{"compound": "Ta4 W3", "space_group": "R-3m", "system": "Sc_{Ta} (next to 5 Ta and 3 W), 1 of 16 replaced", "method": "PET-OMat-S (machine-learned potential)", "substitution energy [eV]": 1.04}
{"compound": "Cu2 Ge1 Hg1 S2 Te2(110) slab", "space_group": "Fmm2", "system": "8.7 Å slab", "method": "SG4", "remark": "doubtful: the cells may differ in a second way, such as a distortion that only some of them made, so their differences needn't come from the stated change", "ionization potential [eV]": 4.62}
{"compound": "As1 Ir1 Te1(001) slab", "space_group": "P2_13", "system": "12.3 Å slab", "method": "DFT (PBEsol)", "electron affinity [eV]": 4.60}
{"compound": "C2 Cu1 Na1(110) slab", "space_group": "P4/mmm", "system": "7.9 Å slab", "method": "DFT (r2SCAN)", "ionization potential [eV]": 5.17}
{"compound": "Ni1 Si1 W1(001) slab", "space_group": "Pnma", "system": "6.9 Å slab", "method": "BEEF-vdW", "remark": "doubtful: it includes the strain energy of another functional's geometry", "surface energy [J/m²]": 2.69}
{"compound": "Mn4CrO8", "space_group": "C2/m", "method": "HSE12s", "remark": "not the ground state", "largest spin moment on one atom [μB]": 4.423}
{"compound": "Mo1 Ta3 W3", "space_group": "R3m", "system": "Re_{Mo}, 1 of 4 replaced", "method": "hybrid DFT (HSE06)", "substitution energy [eV]": -0.67}
{"compound": "Ag4 Au1", "space_group": "I4/m", "method": "hybrid DFT (HSE06)", "theoretical band gap [eV]": 0.00}
{"compound": "Al1 Co3 Ti2", "space_group": "Cmmm", "system": "Zr_{Ti}, 1 of 8 replaced", "method": "DFT (r2SCAN)", "density of states within about 0.4 eV of the Fermi level [states/eV per atom]": 0.357, "spin polarisation near the Fermi level [%]": 78.28, "net spin moment of the cell [μB]": 8.051, "largest spin moment on one atom [μB]": 1.190}
{"compound": "KHS", "space_group": "Cmcm", "system": "(100) surface, 7.0 Å film", "method": "DFT (r2SCAN)", "theoretical band gap [eV]": 3.65}
{"compound": "Ge7 S3 Se4", "space_group": "Cm", "system": "Se_{S}^{×} (site 1 of 3), 42 atoms per supercell", "method": "HISS", "theoretical widest gap near the Fermi level [eV]": 0.542, "theoretical gap between filled and empty levels [eV]": 0.542}
{"compound": "Al2 Cu1 Nb1", "space_group": "P4/mmm", "system": "Co_{Cu}, 1 of 8 replaced", "method": "DFT (PBEsol)", "density of states within about 0.4 eV of the Fermi level [states/eV per atom]": 0.380, "spin polarisation near the Fermi level [%]": -13.37, "net spin moment of the cell [μB]": 1.241, "largest spin moment on one atom [μB]": 0.965}
{"compound": "Al1 Ir1 Sc2", "space_group": "P4/mmm", "system": "Sc_{Al}^{×}, supercell size: 32 atoms, reference: pure elements", "method": "DFT (PBEsol)", "defect formation energy [eV]": 1.64}
{"compound": "Ag1 Al1", "space_group": "Fmm2", "system": "Pb_{Ag} (site 2 of 4), 1 of 12 replaced", "method": "DFT (r2SCAN)", "density of states within about 0.4 eV of the Fermi level [states/eV per atom]": 0.353}
{"compound": "Co1 Ni2 Zn1(10-10) slab", "space_group": "R-3m", "system": "4.3 Å slab", "method": "DFT (PBEsol)", "surface energy [J/m²]": 2.17}
{"compound": "C8 Nb10 Sc1 Ta5", "space_group": "Cm", "system": "far configuration", "method": "r2SCAN+SOC", "density of states within about 0.4 eV of the Fermi level [states/eV per atom]": 0.430}